First-principles data

According to WC, orthorhombic CNZr2 (Imma, no. 74) has a calculated bandgap of 0.0 eV.
At the SCAN level, Ni3Hg2Ga (P4/mmm) shows a near-Fermi-level density of states (DOS, window half-width ≈ 0.2 eV) of 0.552 states/eV per atom.
According to PET-OMat-S (machine-learned potential), orthorhombic Ag-Cu-Sn compound Ag3Cu3Sn2 (Amm2, no. 38) (-1% biaxial strain parallel to (010)) has an energy relative to the unstrained structure of 1.113 meV atom⁻¹ and an average of the two in-plane principal stresses (tension taken as positive) of -0.824 GPa.
According to PBE, NaLiCl2 (P4/mmm) (-1.5% biaxial strain in the (001) plane) has an energy relative to the unstrained structure of 1.943 meV atom⁻¹ and an average of the two in-plane principal stresses (tension taken as positive) of -0.957 GPa.
At the PBE level, tetragonal ordered PbMo0.5W0.5O4 (I-4, no. 82) (uniaxial [110] strain of -3%) (remark: doubtful) shows an effective mass of electrons of 1.31 m₀.
At the PBE level, KLaZr2O6 (Pmm2) (at 4 GPa) shows an atomic volume of 14 Å3/atom.
According to PET-OMAD-S (machine-learned potential), monoclinic CHf2N (C2/m, no. 12) (C2/m atomic arrangement) has an atomic volume of 12 Å3/atom.
According to r2SCAN, rhombohedral Zr4NbN5 (zirconium niobium nitride) (R-3m, no. 166) has a formation energy of -1.8 eV per atom.